First-principles data

[RPBE//rev-vdW-DF2] cleavage of H from the cyclic adsorbate cyclo[C(C(CH)(CH₂))CCHC(CH₃)CHCH]*, leaving cyclo[C(C(CH)(CH₂))CCHC(CH₂)CHCH]* and H*, on Ru(10-15) (remark: not checked against measurements): reaction energy for separately adsorbed reactants and products = -0.27 eV
[HSE06-D3(BJ)//r²SCAN+rVV10] non-crystalline SiO₂ with 4.1 surface OH groups per square nanometer, reaction W(CO)6 → W(CO)5* + CO, A = 1.45 nm² per cell (remark: not checked against measurements; one patch of a glass that a learned potential made; the slab has a lower form): reaction energy with the products still adsorbed, referenced to the separated reactants = 0.16 eV, ΔE_rxn (separated reactants → separated products) = 0.28 eV, byproduct desorption energy, E_des = 0.12 eV